According to r²SCAN on r²SCAN+rVV10 geometries, a Si atom (in Cl5Si2; bonded to 3 Cl and Si) of the adsorbed product of the step O-H* + Si2Cl6 → O-Si(SiCl3)Cl2* + HCl (SiCl3 = trichlorosilyl) on OH/H2O-terminated GaN(0001) (3:1, one adsorbate on each top Ga atom) (adsorbed at an areal density of 0.95/nm²) (remark: the slab has an unscreened polarization field; the surface is metastable, as it has a lower form; the product may have lower forms) has a net Bader charge of the silicon atom in the ground state of 2.17 e, a final-state Bader charge of Si, including the core-hole charge of 1.38 e and a Bader electron gain ΔN of the adsorbate in response to core ionization (overestimates the transferred charge) of 0.12.